Calculated properties

r2SCAN, intrinsic part, bands filled at 300 K run on BaNb4O6 (P4/mmm) finished: r²SCAN intrinsic SHC for a spin current polarized along its flow direction = 4 ħ/e S/cm, spin-Hall conductivity (SHC) at the r²SCAN level = -57 ħ/e S/cm
r²SCAN run on LaCdAsO (P4/nmm) finished: κL along a at 300 K (BTE, r2SCAN) = 4.52 W/(m·K), κ_lat,b (300 K, BTE, r2SCAN) = 4.52 W/(m·K), κL,c(300 K) from DFT (r2SCAN) + phonon BTE = 2.19 W/(m·K), Λ at κ_cum/κL = 0.5 (r2SCAN phonon BTE, 300 K) = 19.6 nm, average LTC at 300 K excluding isotope scattering, from r2SCAN Boltzmann transport calculations = 3.76 W/(m·K), four-phonon scattering fraction for heat-carrying modes at 300 K from the Boltzmann transport equation with r2SCAN = 7.2 %